First-principles data

amorphous InGaZnO4 (cooled at 3 K/ps), O atom (bonded to 1 In, 1 Ga and 2 Zn; 3.65 Å from the defect) at interstitial H (charge +1; as a hydroxyl; nearest metals Ga at 2.5 Å, Ga at 2.6 Å, In at 2.6 Å, In at 2.7 Å and In at 2.7 Å) by r2SCAN (remark: such values missed their lab check; a learned potential made the glass) → ¹⁷O NMR quadrupolar coupling parameter C_Q -2.49 MHz, η (EFG) 0.71
amorphous HfO2 surface at a coverage of 6.7 OH per nm², surface O atom (bonded to Hf, and to Si of the adsorbate; accepting an H bond from O; 1.1 Å below the adsorbate-free surface's top heavy atom) beside reacted Si2Cl6 (split into Cl5Si2 (on O) and Cl (with no bond to the surface)), surface coverage 0.84 nm⁻² by HSE06 ΔSCF on r²SCAN+rVV10 geometries (remark: its lab check passed, but had no case like this; one small patch, and a learned potential made the glass; other products may be lower) → O 1s core-level binding energy (CLBE, from the surface's pre-adsorption vacuum level, aligned to one measured peak) 535.63 eV, ΔBE(O 1s) vs. the substrate peak 1.28 eV
wurtzite ZnO with Na on 8.33% of the cation sites and In on 8.33% of the cation sites, stress-free, one quasi-random Zn40Na4In4O48 cell, single domain by r2SCAN (remark: not checked against measurements) → e33 1.36 C m⁻², e31 -0.62 C m⁻², e15 -0.49 C m⁻², piezoelectric stress constant e31,f of a clamped thin film -1.41 C m⁻²
gaseous ZrF4(PH3)⁺, doublet, in loosely held pieces, cation of: tetrafluoro(phosphine)zirconium by ωB97X-D3(BJ) → net atomic charge of zirconium in the Hirshfeld scheme 1.13 e, least positive Hirshfeld partial charge among the fluorine atoms -0.23 e, Hirshfeld charge of the most positive fluorine atom -0.22 e, Hirshfeld spin population ρ_spin(Zr) 0.01, lowest Hirshfeld spin population on a single F atom 0.00, maximum Hirshfeld spin population ρ_s(F) 0.08
gas-phase ligand exchange Ru(EtCp)(dmpd) + Al(CH3)3 → Ru(EtCp)(CH3) + Al(dmpd)(CH3)2, dmpd: 2,4-dimethylpentadienyl by r²SCAN-D4//ωB97X-D3(BJ) (remark: not checked against measurements) → singlet TS enthalpy at 298 K with respect to the isolated reactants (step 1 of 2) 60.6 kJ mol⁻¹
Cu (space group Fm-3m, No. 225), densely packed, square-faceted A step on the (111) facet, vicinal model: unreconstructed (335), single-height steps, terrace width = 8.0 Å by PBEsol (remark: such dipoles came out smaller than the few measured ones) → dipole moment per step-edge period μ_step (positive for a work function decrease) 0.126 D
adsorbate-free Ru(0001), reaction F* + BF2* → BF3 (ligand's removal by a reducing agent's fragment; following BF3 → BF2* + F*; the grafted B is bonded to one Ru of the surface), surface supercell of 1.01 nm² by r²SCAN+rVV10 → Bader atomic charge Q(B) of the reacting atom in the transition-state structure 1.65 e
a-TiO2 with a surface OH coverage of 4.1 per nm², reaction O-H* + MoCl5 → O-MoCl4* + HCl at a full inhibitor layer of trimethoxy(propyl)silane (bound by Si(nPr)(OMe)3 + H* → SiC5H13O2* + CH4O; 2.0 per nm²), less one molecule per cell,, 1.46 nm² surface unit cell, gas-phase pressure of 10 Pa by transition-state theory on optB88-vdW//r²SCAN+rVV10 (remark: not checked against measurements; one patch of a glass that a learned potential made; with estimated vibrations) → Arrhenius activation energy of the surface reaction starting from the adsorbed state at 400 °C 1.11 eV, base-10 logarithm of the unimolecular rate constant from the adsorbed state in s⁻¹ at 400 °C 4.9, log10 k_r (reverse reaction, k_r in s⁻¹) at 400 °C 8.6, log10 of the reactive sticking coefficient at 400 °C -1.4
2H-AlN, N–Ge complex (N_i–Ge_Al), ground-state configuration in each charge state by r2SCAN (remark: not checked against measurements) → Ω_rel at q = 0 10.8 Å^3, biaxial strain coefficient of the formation energy, (001) plane, tensile strain positive, charge state q = 0 -258 meV/%, strain derivative of the defect formation energy for uniaxial stress along [100] (tensile strain positive), charge state 0, minimum over defect orientations -134 meV/%, highest slope of formation energy vs. tensile strain among defect orientations, uniaxial stress along [100], charge 0 -7 meV/%
an isolated pair of neutral Li and Lu atoms, lowest electronic state found, head-on collision, by centre-of-mass energy by scalar-relativistic LDA (remark: not checked against measurements) → distance of closest approach at 1 eV 1.832 Å, distance of closest approach at 3 eV 1.575 Å, distance of closest approach at 10 eV 1.267 Å, distance of closest approach at 30 eV 1.007 Å, distance of closest approach at 100 eV 0.735 Å, distance of closest approach at 300 eV 0.525 Å
gaseous tetrahydrofuran (THF), C atom (bonded to 2 H, O and C; one of 2 alike), isolated, in vacuum by r²SCAN+rVV10 → C-H bond length (min) 1.09 Å, longest C-H bond distance 1.10 Å, C-O bond distance 1.43 Å, internuclear distance of the carbon-carbon bond 1.52 Å
O-vacancy defect near the interface between Al2O3 and Al0.25Ga0.75N(0001), 4.7 Å inside the a-Al2O3 layer, measured from interface 2 with the N-face (000-1) of Al0.25Ga0.75N, site bonded to 3 Al atoms by HSE06 (remark: one site in one model; a lower structure may be missing; this method missed its lab check; includes rebonding) → vertical charge transition level above the Al0.25Ga0.75N VBM (charge +2 → +1) 4.08 eV, relaxation energy after the vertical transition from charge +2 to +1 1.29 eV, vertical charge transition level above the Al0.25Ga0.75N VBM (charge +1 → +2) 1.11 eV, relaxation energy after the vertical transition from charge +1 to +2 1.68 eV, ΔQ = (Σ m_i ΔR_i²)^½ between charge states +2 and +1 3.5 amu^½ Å
electron-impact ion-pair formation from gas-phase GeH2F2 giving GeHF2⁺ and H⁻ by PBE0-D3(BJ)//ωB97X-D3(BJ) (remark: not checked against measurements) → thermochemical reaction threshold ΔE(0 K) 11.83 eV
second transition state in the aqueous cleavage of the Ge-N bond of Ge(OH)3-NHGe(OH)3 (a cluster model of the oxidised surface of a nitride of Ge) by HF, 3 further explicit waters, etchant at 1 mol/L, associative path; at this point: H transfer by ωB97M-V/SMD//B3LYP-D4 → Ge-N Wiberg bond order (bond to the leaving group) 0.66, IAO-derived charge of the germanium center 1.72 e, charge of the departing N atom in the intrinsic atomic orbital basis -1.01 e
amorphous In-Ga-Zn-O (In:Ga:Zn = 1:1:4), O atom (bonded to 2 In and 1 Ga at 1.82 to 2.19 Å), pristine structure from quench run 1 by r2SCAN (remark: such values missed their lab check; a learned potential made the glass) → ¹⁷O NMR quadrupolar coupling parameter C_Q 4.22 MHz, η (EFG) 0.44
hexagonal La2O3, Zr-for-La substitution (Zr_La), M_tot = 1 μ_B at q = 0, M_tot = 0 μ_B at q = -1 by DD-r²SCAN → (0/-) CTL above the VBM 5.34 eV, (0/-) CTL below the CBM 0.69 eV